{"compound": "amorphous In-Ga-Zn oxide (In:Ga:Zn = 2:1:2)", "system": "O atom (of a hydroxyl; neighbours Zn at 1.97 Å (which has 5 O), In at 2.25 Å (6 O); H at 0.983 Å; 0.98 Å from the defect) at interstitial H (charge +1; as a hydroxyl; nearest metals Ga at 2.3 Å, Zn at 2.5 Å, In at 2.5 Å, Ga at 2.6 Å and Zn at 2.9 Å), 1 eV broadening, energy scale calibrated to ZnO's measured peak", "method": "LAK with a full core hole on r²SCAN geometries", "remark": "such values missed their lab check; a learned potential made the glass", "X-ray absorption onset E_onset at the O K edge (0.25 Mb criterion) [eV]": 533.42, "O K-edge XAS intensity-weighted average energy (IWAE, 528–548 eV) [eV]": 539.29, "energy of the 1st of 2 peaks in the oxygen K-edge X-ray absorption spectrum [eV]": 537.3, "energy of the 2nd of 2 maxima in the oxygen K-edge X-ray absorption spectrum [eV]": 543.7}
{"compound": "a-InGaZnO4 at a low density of 4.75 g/cm³", "system": "O atom (neighbours Zn at 2.10 Å (which has 4 O), In at 2.15 Å (5 O), In at 2.16 Å (3 O), In at 2.36 Å (6 O); 2.87 Å from the defect) at an O vacancy (charge +1; the missing O was bonded to 2 In and 1 Zn; nearest metals In at 2.0 Å, In at 2.5 Å, Zn at 2.7 Å, Ga at 3.3 Å and In at 3.6 Å)", "method": "LAK on r²SCAN geometries", "remark": "a learned potential made the glass; this form is never the stable one in HSE06", "s-orbital spin population in the atom's PAW sphere [electrons]": 0.006, "p component of the local spin magnetization in the PAW sphere [electrons]": 0.072}
{"compound": "gas-phase ion-pair formation e⁻ + GaMe2(NMe2) → GaMe2⁺ + NMe2⁻ + e⁻", "method": "CCSD(T)//ωB97X-D3(BJ)", "remark": "not checked against measurements", "thermodynamic threshold energy at 0 K [eV]": 9.01}
{"compound": "Na3Pt4Ge4", "space_group": "I-43m", "system": "cell and coordinates from the r²SCAN meta-GGA", "method": "HSE06 + Boltzmann transport with a constant relaxation time", "remark": "the same calculation in r2SCAN missed its lab check on Hall coefficients for a constant mean free path", "weak-field ordinary Hall coefficient at 295 K [×10⁻¹⁰ m³/C]": 3.87}
{"compound": "Mo(110) (clean surface)", "system": "reaction Mo(PhEt)2 → C16H19Mo* + H* (by C-H scission; Mo(PhEt)2 = bis(ethylbenzene)molybdenum) at a full inhibitor layer of trimethoxy(propyl)silane (bound by Si(nPr)(OMe)3 → SiC5H13O2* + CH2O* + ½ H2; 2.0 per nm²), less one molecule per cell,, 1.54 nm² slab cell, gas phase at 10 Pa", "method": "transition-state theory on optB88-vdW//r²SCAN+rVV10", "remark": "not checked against measurements; from a constrained structure, not a true saddle; with estimated vibrations", "log₁₀ of the net reaction rate per surface site (s⁻¹) at 150 °C, side reactions ignored": 4.2, "log₁₀ of the net reaction rate per surface site (s⁻¹) at 250 °C, side reactions ignored": 4.1, "log₁₀ of the net reaction rate per surface site (s⁻¹) at 350 °C, side reactions ignored": 4.1}
{"compound": "HfCl3⁺ formation from gas-phase HfFCl3 (e⁻ + HfFCl3 → HfCl3⁺ + F + 2e⁻)", "method": "PBE0-D3(BJ)//ωB97X-D3(BJ)", "remark": "not checked against measurements", "thermodynamic threshold energy at 0 K [eV]": 14.46}
{"compound": "bare Cu(111) slab", "system": "surface Cu atom (bonded to 9 Cu, and to Fe of the adsorbate; 0.1 Å above the adsorbate-free surface's top heavy atom) beside reacted Fe(CO)5 (split into C4FeO4 (on Cu) and CO (on Cu)), areal coverage of 1.14 per square nanometer", "method": "r²SCAN ΔSCF on r²SCAN+rVV10 geometries", "remark": "its lab check passed, but had no case like this; other products may be lower", "Cu 2p3/2 core-level binding energy relative to EF (calibrated against one experimental peak) [eV]": 932.60, "XPS chemical shift of Cu 2p3/2 from the substrate component [eV]": -0.20, "initial-state term of ΔEB(Cu 2p3/2) relative to the substrate line [eV]": -0.25, "screening component of the substrate-referenced copper 2p3/2 binding-energy shift [eV]": 0.05}
{"compound": "c-In2O3", "system": "Be atom occupying an In lattice site (Be_In), beryllium relaxed away from the ideal C2 indium position, -1 charged defects at 1×10²⁰ per cm³, scattering by free carriers omitted", "method": "HSE06 (partly with r²SCAN force constants) + T-matrix and Boltzmann transport", "remark": "the same calculation in r2SCAN missed its lab check on dopants that give free carriers; the defect's scattering is probably a little low", "average rate of phonon scattering by defects at 0.5 THz [ns⁻¹]": 0.052, "average rate of phonon scattering by defects at 1 THz [ns⁻¹]": 0.78, "average rate of phonon scattering by defects at 1.5 THz [ns⁻¹]": 3.9, "average rate of phonon scattering by defects at 2 THz [ns⁻¹]": 13, "average rate of phonon scattering by defects at 3 THz [ns⁻¹]": 68, "average rate of phonon scattering by defects at 4 THz [ns⁻¹]": 97}
{"compound": "reaction Ni(CH2CHCH2)(Cp)* + H* → Ni(CH2CHCH2)* + CpH* on Si-terminated NiSi2(111)", "method": "rev-vdW-DF2", "remark": "this method puts whole depositions too far uphill", "reaction energy with each species adsorbed separately [eV]": -1.62}
{"compound": "tetragonal P42/nmc phase of Hf0.5Zr0.5O2 with Al (6.25% of cation sites) and Gd (6.25% of cation sites), charge-balanced by vacancies on 3.12% of the O sublattice", "system": "fully relaxed, single Hf14Zr14Al2Gd2O62 SQS", "method": "r²SCAN+rVV10", "remark": "the tetragonal cell is distorted, and is tetragonal only on average", "effective coordination of Al atoms": 4.3, "average length of bonds to Al [Å]": 1.829, "effective coordination of Hf atoms": 6.7, "average length of bonds to Hf [Å]": 2.133, "effective coordination of Zr atoms": 6.5, "average length of bonds to Zr [Å]": 2.142}
{"compound": "O_i defect in amorphous In-Ga-Zn oxide, cation ratio In:Ga:Zn = 5:1:6", "system": "at a site where it rests at charge 0 as a peroxide ion, with O bonded to Zn at 2.05 Å, Zn at 2.16 Å, In at 2.22 Å, and O bonded to Zn at 1.94 Å, Zn at 2.24 Å, In at 2.32 Å, Zn at 2.46 Å", "method": "r2SCAN", "remark": "a learned potential made the glass; not checked against measurements, and a related check on crystals missed; the RPA puts such levels lower in energy; one site in one model", "E_CBM - E(0/2−) [eV]": 0.53}
{"compound": "gas-phase reaction H2O + Si(NH2)(OSiH3)3 → NH3 + Si(OH)(OSiH3)3", "system": "second reactant: a molecular model of an amino group on oxide; surface modeled: silicon oxynitride", "method": "CCSD(T)//ωB97X-D3(BJ)", "remark": "not checked against measurements", "molar reaction enthalpy ΔrH at T = 298 K [kJ mol⁻¹]": -45.1}
{"compound": "the reaction CCHC(O)CHCC* → CCHC(O)CHC* + C* on Rh(211)", "method": "r²SCAN+rVV10//rev-vdW-DF2", "remark": "the same calculation in rev-vdW-DF2 missed its lab check; the slab's lower magnetic state isn't used", "forward barrier Ea,fwd, referenced to the adsorbed reactant [eV]": 1.09}
{"compound": "free-standing ML InSe containing one (CO)_Se center", "method": "HSE06", "remark": "a charge is only barely stable", "equilibrium charge state at midgap [e]": 0.00, "highest stable charge state [e]": 2, "lower end of the range of stable charges [e]": 0.00}
{"compound": "the gas-phase ion-pair formation e⁻ + CHBr3 → CHBr2⁺ + Br⁻ + e⁻", "method": "CCSD(T)//ωB97X-D3(BJ)", "remark": "not checked against measurements", "thermodynamic threshold energy at 0 K [eV]": 7.34}
{"compound": "c-Si", "system": "Ge–Zn defect pair (Ge_Si–Zn_Si), charge +1, spin 3/2, about C3v symmetry, nucleus: Si with 4 Si at 2.36 Å, 5.95 Å from the atom with the most spin, mean of 6 alike", "method": "r²SCAN on HSE06 geometries", "remark": "the ground state is unsure; probably depends on the cell's size; sensitive to the k-mesh; the isotropic part lacks core polarization", "²⁹Si Fermi contact term [MHz]": -3.70, "anisotropic ²⁹Si hyperfine constant b (A∥ = a + 2b) [MHz]": -1.42}